Simulation summary

With LDA, we obtain for ZrBr (space group R-3m) (+2.4% biaxial strain in the (0001) plane) (remark: doubtful) a N(E) within ~0.2 eV of EF of 0.176 states/eV per atom.
Calculations on ZnCdSe2 (space group P3m1) with PBEsol yield an E_f of -0.59 eV/atom.
With HSE06, we obtain for a sheet of vanadium disulfide (VS2) (in-plane εxx = εyy = +2.4%) (remark: doubtful) a largest local spin magnetic moment μ_spin of 1.230 μ_B.
Calculations on ZrAl2MgO6 (space group P4/mmm) with PBEsol (remark: without LO-TO splitting) yield a highest Γ-point phonon frequency of 868 cm^-1.
Calculations on Hg2SeS (space group P-4m2) (using the Cd2SeS cell parameters) with PBEsol yield a Voigt–Reuss–Hill shear modulus of 11.95 GPa, a Young's modulus E in the Hill approximation of 33.74 GPa, a C11 of 87.27 GPa, a C12 of 43.83 GPa, a C13 of 58.55 GPa and a C33 of 72.22 GPa.
Calculations on Zr2S3Se (space group P3m1) (using the Mo2S3Se cell parameters) with r2SCAN+rVV10 yield a N(E) within ~0.2 eV of EF of 0.372 states/eV per atom.
Calculations on SnCSi6 (space group R3m) with r²SCAN yield a N(E) within ~0.2 eV of EF of 0.057 states/eV per atom.
With PBEsol, we obtain for Al2GaB2As5 (space group Imm2) a transverse sound velocity vt of the polycrystalline aggregate of 3.472 km s⁻¹ and a Debye temperature from elastic constants of 431.6 K.
Calculations on CdCl2-type nickel(II) chloride with revPBE+U yield a net spin moment of 0.67 μB/atom.
Calculations on Nb2TaN3 (space group Amm2) ([100] axis strained uniaxially by -0.75%) with PBEsol yield a maximum first-shell bond length around nitrogen of 2.227 Å and an avg. transverse strain εT of 0.137 %.
Calculations on NbSrKPO6 (space group F-43m) with MACE-MPA-0 (machine-learned potential) (remark: without LO-TO splitting) yield a highest Γ-point phonon frequency of 656 cm^-1.
Calculations on MgLu2C2 (space group P-3m1) with revPBE yield a calculated energy band gap of 0.00 eV.
With PET-OMAD-S (machine-learned potential), we obtain for SnPbSSe (space group R3m) a Voigt–Reuss–Hill shear modulus of 24.52 GPa, a Young's modulus E in the Hill approximation of 63.63 GPa, a C11 of 85.10 GPa, a C12 of 29.80 GPa, a C13 of 43.75 GPa and a C33 of 66.89 GPa.
Calculations on Y2InN3 (space group P-3m1) with PET-OMat-S+D3(BJ) (machine-learned potential) yield a Voigt–Reuss–Hill shear modulus of 94.63 GPa, a Young's modulus E in the Hill approximation of 238.1 GPa, a C11 of 312.8 GPa, a C12 of 102.1 GPa, a C13 of 89.22 GPa and a C33 of 291.0 GPa.
With SCAN, we obtain for Sn3CGe2 (space group Cm) (remark: doubtful: it includes the strain energy of another functional's geometry) an E_f of 0.49 eV/atom.
With Stillinger-Weber (force field), we obtain for a sheet of Mo2SeS3 (in-plane εxx = εyy = +0.8%) a frequency of the lowest Γ-point optical mode (negative values denote imaginary frequencies) of 135.2 cm^-1.
With PBE, we obtain for NbTaB2 (space group Amm2) ([100] axis strained uniaxially by +3%) a N(E) within ~0.2 eV of EF of 0.221 states/eV per atom, a strain energy Es of 13.87 meV/atom and a σ_uniaxial (tensile > 0) of 12.88 GPa.
Calculations on TiZrSn2O6 (space group P4/mmm) with PBEsol yield a ρ of 6.038 g/cm³, a ⟨dNN⟩ of 2.129 Å, a cell length a of 4.033 Å, a c-axis lattice parameter of 7.988 Å and an average Sn-site bond length (12 nearest neighbors) of 2.844 Å.
With PBE, we obtain for PdPtSi2 (space group Pmn2_1) a N(E) within ~0.4 eV of EF of 0.265 states/eV per atom and a ΔE relative to the P21/m configuration of 3.788 meV/atom.
Calculations on Co3Cu5 (space group Im-3m) with MACE-MPA-0 (machine-learned potential) yield a frequency of the lowest Γ-point optical mode (negative values denote imaginary frequencies) of -104.0 cm^-1.
Calculations on HfY2SiO7 (space group Cm) with PBE0@PBE yield a calculated direct band gap of 7.352 eV.
Calculations on a sheet of tungsten ditelluride (WTe2) with PBE yield an average two-dimensional elastic modulus E2D of 85.40 N/m.
With r2SCAN+rVV10, we obtain for AlB7P8 (space group Fmm2) (remark: doubtful) a harmonic average of the effective mass of holes over crystal directions of 0.495 m0.
Calculations on SnNiRhMn (space group F-43m) ((111) plane strained biaxially by +1%) with PET-OMat-S (machine-learned potential) yield an average volume per atom of 15.0 Å³ per atom.